| Compound | Case | Method | Remark | Result |
|---|---|---|---|---|
| inward diffusion of C at the ferromagnetic Co(0001) surface | 2.1 C atoms/nm², from its most stable site on the surface to that up to 2.15 Å deep | RPBE + harmonic transition-state theory on rescaled rev-vdW-DF2 geometries and vibrations | the same calculation in rev-vdW-DF2 missed its lab check | log10 of the rate coefficient in 1/s at 200 °C 1.5; log10 of the rate coefficient in 1/s at 300 °C 3.5; log10 of the rate coefficient in 1/s at 400 °C 4.9 |
| amorphous HfAl2O5 | reaction Hf-O + NH3 → Hf-NH2 + H-O of one molecule with one Hf-O bond, at one 1.96 Å bond picked for a low product, with the attacked Hf bonded to 6 O, and the leaving O to 2 Hf at an angle of 139° to the bond | transition-state theory on r2SCAN+rVV10 | not checked against measurements; a learned potential made the glass; other bonds change too; may be several orders of magnitude too high; the search is unsure in glasses with a metal; includes the molecule's move from another atom, where it may react more easily; leaves out any barrier to the bond's final parting; no tunnelling or back reaction | intrinsic rate constant at 25 °C with the molecule in place at the bond (log10 of the value in s⁻¹) -2.2 |